PoO2 in Fm-3m, +3% biaxial strain in the (001) plane | LDA+SOC | calculated band-gap energy 0.9 eV
GaAlAsSb in Pmc21 | SCAN0 | calculated band-gap energy 1.6 eV